Simulation summary

compound, space group, case, theory, remark, ΔE_f [eV/atom], experimental value
ZrPt7Si8, Pm, -, MACE-MPA-0 (machine-learned potential), -, -0.64, -
GaIn2Te6Tl, "P-6m2, no. 187", -, MACE-MPA-0 (machine-learned potential), -, -0.05, -
Cr2N7Nb4V, "C2/m, no. 12", -, MACE-MPA-0 (machine-learned potential), -, -0.79, -
AgFeC2O6, R-3, -, PBE, not the ground state, -1.14, -
CuInO, "Cmme, no. 67", -, PBEsol, doubtful, -0.47, -
tetragonal perovskite O3PbV, -, FM ordering, PBE+D3(BJ), -, -1.91, -
Cu2Fe2Pb4Tb3, "C2/m, no. 12", -, PBE, -, -0.16, -
AlAs3GaIn, "P3m1, no. 156", -, PW91, -, -0.37, -
InGa, R-3m, -, PET-OMat-S (machine-learned potential), -, 0.04, -
Si4Ta2TiZr, "Pmmm, no. 47", -, PET-OMat-S (machine-learned potential), -, -0.36, -
cubic double perovskite AgBa2IO6, -, -, r2SCAN, doubtful: it includes the strain energy of another functional's geometry, -1.72, -
Cd2HgTe3, C222, -, MACE-MPA-0 (machine-learned potential), -, -0.39, -
HgPtSeTe, "P4/mmm, no. 123", -, SCAN, doubtful: it includes the strain energy of another functional's geometry, -0.04, -
HfO8Ti2V, "P2, no. 3", -, PBE, -, -2.98, -
C3Si7, "R3m, no. 160", -, BLYP, -, 0.24, -
Co2Fe2Ni, "I4mm, no. 107", -, PBEsol, -, 0.07, -
alpha-AlAsO4, -, -, PBE+D3(BJ), -, -1.85, formation enthalpy -1431.1 kJ/mol (298.15 K)
Al3N11Si6, "P4bm, no. 100", -, PET-OMAD-S (machine-learned potential), -, -0.88, -
Bi4S3Se3, -, sheet, MACE-MPA-0 (machine-learned potential), -, -0.34, -
NbReS8VW, "Pmm2, no. 25", -, PBE+D3(BJ), -, -0.91, -
BaO6SrW2, "P4/mmm, no. 123", -, PBEsol, -, -2.47, -
Hg2CrO4, C2/c, -, PBEsol, doubtful: it includes the strain energy of another functional's geometry, -1.13, -
BiKO6SrTi, "F-43m, no. 216", -, SevenNet-0 (machine-learned potential), -, -2.11, -
FeSb2, "I4/mcm, no. 140", -, PBEsol, not the ground state, 0.11, FeSb2 (Pnnm): formation enthalpy -15.1 kJ/mol (298 K)